Formula  System  Theory  Remark  Electronic energy change of the reaction, ΔE [eV]  Gibbs free energy change at 200 °C for gaseous reactants and products each at 1 bar [eV]  Gibbs free energy change at 300 °C for gaseous reactants and products each at 1 bar [eV]  Gibbs free energy change at 400 °C for gaseous reactants and products each at 1 bar [eV]
MoF6/CH3CH(CH3)OH process for Mo, MoF6(g) + 3 CH3CH(CH3)OH(g) → Mo(s) + 3 CH3C(CH3)O(g) + 6 HF(g)  -  RPBE//rev-vdW-DF2  this method missed its lab check, putting depositions too far uphill  2.90  -1.13  -1.89  -2.65
reaction 3 [Al(N(CH3)2)3]2(g) + Ru(tmm)(CO)3(g) → RuAl6(s) + 53/6 HN(CH3)2(g) + 55/6 CH3NCH2(g) + 4/3 CH3CCH(g) + 3 CO(g) + 1/2 H2(g)  tmm: trimethylenemethane  RPBE//rev-vdW-DF2  this method missed its lab check, putting depositions too far uphill  15.36  -1.16  -4.30  -7.42
the reaction IrCp(CO)2(g) + 1/2 H2(g) → Ir(s) + CpH(g) + 2 CO(g)  -  RPBE//rev-vdW-DF2  this method missed its lab check, putting depositions too far uphill  1.24  0.11  -0.11  -0.33
reaction 3 Ir(acac)(CO)2(g) + 5/2 Si2H6(g) → Ir3Si5(s) + 3 CH3C(O)CHCCH2(g) + 3/2 CO2(g) + 9/2 CO(g) + 15/2 H2(g) + 3/2 H2O(g)  acac: acetylacetonate  rev-vdW-DF2  this method missed its lab check, putting depositions too far uphill  1.88  -6.83  -8.45  -10.08
reaction Ti(CH3)Cl3(g) + 5/2 [AlI3]2(g) + 13/2 H2(g) → Al3Ti(s) + AlCl3(g) + Al(CH3)I2(g) + 13 HI(g)  -  rev-vdW-DF2  this method missed its lab check, putting depositions too far uphill  13.12  9.07  8.33  7.60
Ni(PF3)4(g) + 2 SiH2I2(g) → NiSi2(s) + 4 PF3(g) + 4 HI(g)  -  optB88-vdW//rev-vdW-DF2  this method missed its lab check, putting depositions too far uphill  3.51  -0.23  -0.92  -1.60
reaction Rh(CH2CHCH2)(CO)2(g) + 1/2 NH3(g) → Rh(s) + 5/6 CH3CHCH2(g) + 1/2 HCN(g) + 2 CO(g) + 1/2 H2(g)  -  RPBE//rev-vdW-DF2  this method missed its lab check, putting depositions too far uphill  1.85  0.07  -0.25  -0.57
the reaction NbH3Cp2(g) + 2 Si2H6(g) → NbSi2(s) + 2 cyclo[CH(SiH3)CHCHCHCH](g) + 9/2 H2(g)  -  RPBE//rev-vdW-DF2  this method missed its lab check, putting depositions too far uphill  -0.71  -2.79  -3.18  -3.58
reaction 9 NiSi2(s) + Ni(CH2CHCH2)Cp(g) → 10 NiSi(s) + 8 SiC(s) + 5 H2(g)  -  RPBE//rev-vdW-DF2  this method missed its lab check, putting depositions too far uphill  -3.96  -6.43  -6.72  -7.03
reaction 20 Mo(s) + Mo((CH3)3CN)2Cl2(g) → MoCl2(s) + 8 Mo2C(s) + 2 Mo2N(s) + 9 H2(g)  -  RPBE//rev-vdW-DF2  this method missed its lab check, putting depositions too far uphill  0.10  -6.28  -7.16  -8.07
reaction CoCp(CO)2(g) + 2 SiH3N(CH3)2(g) → CoSi2(s) + 2 CH3NCH2(g) + 5/2 C2H2(g) + 2 CO(g) + 4 H2(g)  -  r²SCAN+rVV10//rev-vdW-DF2  this method missed its lab check, putting depositions too far uphill  8.84  3.16  2.14  1.11
Ta(s) growth from the gas-phase reactants Ta(CH3O)5 + 5 AlI3 with 5 Al(CH3O)I2 and 5/2 I2 as gaseous by-products  -  RPBE//rev-vdW-DF2  this method missed its lab check, putting depositions too far uphill  4.59  3.34  3.08  2.83
reaction CoCp(CO)2(g) + 5/2 H2(g) → Co(s) + CH3CHCH2(g) + C2H4(g) + 2 CO(g)  -  r²SCAN+rVV10//rev-vdW-DF2  this method missed its lab check, putting depositions too far uphill  0.70  0.21  0.05  -0.10
reaction Ru(C2H5)Cp(CO)2(g) + 19/2 O2(g) → Ru(s) + 7 CO2(g) + 2 CO(g) + 5 H2O(g)  -  optB88-vdW//rev-vdW-DF2  this method missed its lab check, putting depositions too far uphill  -37.90  -39.92  -40.37  -40.82
reaction Mo((CH3)3CN)2(N(CH3)2)2(g) + 2/3 Si3H8(g) → MoSi2(s) + 2 CH3C(CH2)CH3(g) + 2 CH3NCH2(g) + 14/3 H2(g) + N2(g)  -  rev-vdW-DF2  this method missed its lab check, putting depositions too far uphill  2.05  -3.87  -4.92  -5.98
reaction 4 RuAl(s) + RuH2(PF3)4(g) → 4 AlF3(s) + Ru2P(s) + 3 RuP(s) + H2(g)  -  optB88-vdW//rev-vdW-DF2  this method missed its lab check, putting depositions too far uphill  -19.85  -18.88  -18.68  -18.47
reaction Ir(acac)3(g) + AlH3(N(CH3)3)(g) → IrAl(s) + 6 C2H4(g) + 3 HCHO(g) + HCN(g) + 2 CO(g) + H2O(g)  acac: acetylacetonate  optB88-vdW//rev-vdW-DF2  this method missed its lab check, putting depositions too far uphill  8.08  -1.23  -2.99  -4.74
reaction RhH(PF3)4(g) + SiHCl3(g) + 1/2 H2(g) → RhSi(s) + 4 PF3(g) + 3 HCl(g)  -  r²SCAN+rVV10//rev-vdW-DF2  this method missed its lab check, putting depositions too far uphill  3.44  -0.03  -0.69  -1.35
reaction Ti(N(CH3)2)4(g) + 2 SiH3CH3(g) → TiSi2(s) + 4 CH3NCH2(g) + 4 H2(g) + 2 CH4(g)  -  rev-vdW-DF2  this method missed its lab check, putting depositions too far uphill  4.05  -0.84  -1.73  -2.62
reaction Ni(CO)4(g) + SiH3CH3(g) → NiSi(s) + 4 CO(g) + H2(g) + CH4(g)  -  optB88-vdW//rev-vdW-DF2  this method missed its lab check, putting depositions too far uphill  1.48  -1.09  -1.59  -2.08
reaction Ta((CH3)3CN)(N(CH3)2)3(g) + 2 SiH3CH3(g) → TaSi2(s) + CH3C(CH2)CH3(g) + 1/3 CH3CHCH2(g) + 3 CH3NCH2(g) + HCN(g) + 13/2 H2(g)  -  r²SCAN+rVV10//rev-vdW-DF2  this method missed its lab check, putting depositions too far uphill  7.62  0.90  -0.27  -1.44
reaction 11/4 Mo3Si(s) + SiH3CH3(g) → 5/4 Mo5Si3(s) + Mo2C(s) + 3 H2(g)  -  rev-vdW-DF2  not checked against measurements  -0.38  -1.69  -1.89  -2.10
reaction 3 Mo(PF3)6(g) + SiH4(g) → Mo3Si(s) + 18 PF3(g) + 2 H2(g)  -  RPBE//rev-vdW-DF2  this method missed its lab check, putting depositions too far uphill  4.29  -9.40  -11.97  -14.49
reaction CoCp2(g) + AlH(CH3)2(g) → CoAl(s) + 4 CH3CCH(g) + 1/2 H2(g)  -  optB88-vdW//rev-vdW-DF2  this method missed its lab check, putting depositions too far uphill  3.88  1.87  1.48  1.09